Simulation summary

compound & space group & functional & formation enthalpy [eV atom⁻¹] \\
\hline
CuPt-ordered Ga0.5Al0.5As & - & HSE06+D3 & -0.48 \\
Ba3Cu2Ge2 & Immm & r2SCAN+rVV10 & -0.41 \\
heterogenite-2H (CoO2H) & - & r2SCAN+rVV10 & -1.28 \\
AgPtO3 & C2/m & r²SCAN & -0.32 \\
Mg2ZnO3 & P4/mmm & r²SCAN & -2.50 \\
TiW2MnFe5Al3 & I-4m2 & r²SCAN & -0.19 \\
ordered Ba0.5Ca0.5Sn & Pmn2_1 & r²SCAN & -0.76 \\
AgHF2 & P4/mbm & r²SCAN & -1.44 \\